{"compound": "Ge3Te4", "space_group": "R-3m", "method": "r2SCAN", "compression modulus [GPa]": 29}
{"compound": "CaZnO2", "space_group": "P4/mmm", "method": "r2SCAN", "formation energy per atom [eV per atom]": -2.27}